Calculated properties

Calculations on BaFe2(P2O7)2 (space group P-1, no. 2) with r²SCAN+U yield a calculated band gap of 3.0 eV.
With r²SCAN+rVV10 with HSE06 band edges, we obtain for the point defect V_Sn in Sr3SnAs4 (space group Pnma, no. 62) (remark: further charges may be stable) a (+2/0) charge transition level above the VBM of 0.05 eV, a (+2/0) charge transition level below the CBM of 1.10 eV, a (0/−2) charge transition level above the VBM of 0.80 eV and a (0/−2) charge transition level below the CBM of 0.34 eV.
Calculations on the Zr4Co3Rh (100) surface (space group Pm, no. 6) (Zr termination above Co and, on the other side, ZrCo termination above Co) with DFT-r2SCAN yield an average surface formation energy of 1.92 J m⁻² and a tensile surface stress averaged over both faces and all in-plane directions of 2.0 N/m.
Calculations on the point defect Al_i in GaAl7O12 (space group R-3, no. 148) with r²SCAN with HSE06 band edges yield a N_unpaired (q = +3) of 0.00, a N_unpaired (q = +2) of 1 and a N_unpaired (q = +1) of 0.00.
Calculations on the neutral point defect V_Mg in YMgPd (space group P-62m, no. 189) (in the magnesium-rich limit) with DFT-r2SCAN yield a ΔEf without atomic relaxation of 1.55 eV and a change in net magnetic moment of 0.0 Bohr magnetons.
With DFT-r2SCAN, we obtain for the neutral point defect V_O in Ba2Cu2O3 (space group C2/m, no. 12) (2a site (0, 0, 0), O-rich conditions) a defect formation enthalpy ΔHf of 4.5 eV.
Calculations on the (101) surface of Ag2VF6 (space group P42/mnm) (ending in Ag over F, from the bulk band edges) with r²SCAN+U yield an electron affinity (EA) of 5.7 eV.
With PBE0, we obtain for Ge_Ga-O_i in β-Ga2O3 (space group C2/m, no. 12) a (+2/+1) charge transition level above the VBM of 1.24 eV and a (+1/−1) charge transition level above the VBM of 3.08 eV.
Calculations on the Cu4Ti7S16 (10-11) surface (space group R3m, no. 160) (S (out of 3 S) termination above Cu) with DFT-r2SCAN yield an electron work function of 5.8 eV.
Calculations on the BaMnFeF7 (010) surface (space group P2_1/c, no. 14) (F termination above F and Mn, from the bulk band edges) with DFT-HSE06 yield an electron affinity (EA) of 4.8 eV.
With DFT-r2SCAN, we obtain for a random alloy of GdAl0.125Ga0.875O3 (space group Pnma) an alloy mixing energy E_mix of 2.7 meV atom⁻¹, an interaction parameter Ω of 0.123 eV per shared site, a net spin magnetization of 0.00 Bohr magnetons per atom, a mass density of 8.05 g/cc and an excess volume relative to Vegard's law of 0.1 %.
Calculations on the (110) surface of L12 Cu3Ag (space group Pm-3m) (ending in half a plane of Cu over CuAg) with DFT-r2SCAN yield a Cu surface-atom displacement along the outward normal, referenced to the slab center of -0.28 Å.
Calculations on the point defect Mn_Cd in CdBeS2 (space group Pna2_1, no. 33) with r²SCAN with HSE06 band edges (remark: further charges may be stable) yield a N_unpaired (q = 0) of 5.
With r²SCAN+rVV10, we obtain for the CsAgBr2 (021) surface (space group Cmcm, no. 63) (Cs termination above Br, from the bulk band edges) a VBM depth below vacuum of 5.3 eV.
With DFT-r2SCAN, we obtain for Al_Zr-C_O in m-ZrO2 (remark: the host may rearrange around Al_Zr–C_O(+5); Al_Zr–C_O(+5) may not be converged; C_O(+6) may not be converged) an Eb (energy cost of separating the pair) for Al_Zr′ + C_O^•••••• -> (Al_Zr-C_O)^••••• of 2.57 eV.
With DFT-r2SCAN, we obtain for chalcopyrite TlCuS2 (space group I-42d) a NN Cu–S separation of 2.30 Å and a NN Tl–S separation of 2.60 Å.
Calculations on the point defect F_O in Sr2ZrO4 (space group Pbam, no. 55) (Wyckoff position 4g (0.21, 0.05, 0), chemical potential limit giving the lowest defect formation energy) with r²SCAN with HSE06 band edges (remark: further charges may be stable) yield an energy of defect formation with the Fermi level at the gap centre of -1.14 eV.
With r²SCAN+rVV10 with HSE06 band edges, we obtain for the point defect N_S in Ba2SeS (space group R-3m, no. 166) a no-phonon line energy for hole trapping by the defect in charge state -1 of 1.82 eV, a relaxation energy for hole capture in charge state -1 of 0.58 eV, an avg. phonon energy (h⁺ capture at q = -1) of 16 meV, a Huang–Rhys factor S (lower bound, hole capture, q = -1) of 35.8, a classical barrier height Eb for nonradiative h⁺ capture at q = -1 of 0.65 eV and a photoluminescence peak energy for radiative recombination of a valence-band hole with the defect in charge state -1 of 1.24 eV.
Calculations on the point defect V_Ba in Ba2Mg(BO3)2 (space group R-3m, no. 166) (growth conditions most conducive to defect formation) with r²SCAN with HSE06 band edges (remark: further charges may be stable) yield an energy of defect formation with the Fermi level at the gap centre of -1.50 eV.
With CCSD(T) embedded in RPA+, we obtain for O migration by the vacancy mechanism in Al2O3 (θ-phase, charge +2) (remark: not checked against measurements) a migration energy for a single jump over the third-shortest distance (2.70 Å) of 2.79 eV.
With DFT-r2SCAN, we obtain for the W4Mo5 (310) surface (space group I4/mmm, no. 139) (W2Mo termination above 3 Mo) a W surface-atom displacement along the outward normal, referenced to the slab center of -0.22 Å and a Mo surface-atom displacement along the outward normal, referenced to the slab center of -0.20 Å.
Calculations on the point defect Ca_i in CaZnO2 (space group Pna2_1, no. 33) (growth conditions most conducive to defect formation) with r²SCAN with HSE06 band edges (remark: further charges may be stable) yield an energy of defect formation with the Fermi level at the gap centre of 1.61 eV.
Calculations on the point defect Ni_Lu in LuY3O6 (space group C2, no. 5) (2a position (0, 0, 0), optimal growth conditions for forming this defect) with r²SCAN with HSE06 band edges (remark: further charges may be stable) yield an energy of defect formation with the Fermi level at the gap centre of 1.29 eV.
Calculations on the point defect C_O in wolframite-type MgMoO4 (space group P2/c, no. 13) (Wyckoff site 4g, x = 0.28, y = 0.39, z = 0.06) with r²SCAN with HSE06 band edges (remark: further charges may be stable) yield a no-phonon line energy for hole trapping by the defect in charge state +3 of 2.09 eV, a relaxation energy for hole capture in charge state +3 of 0.96 eV, an avg. phonon energy (h⁺ capture at q = +3) of 72 meV, a Huang–Rhys factor S (lower bound, hole capture, q = +3) of 13.3, a classical barrier height Eb for nonradiative h⁺ capture at q = +3 of 0.34 eV and a photoluminescence peak energy for radiative recombination of a valence-band hole with the defect in charge state +3 of 1.14 eV.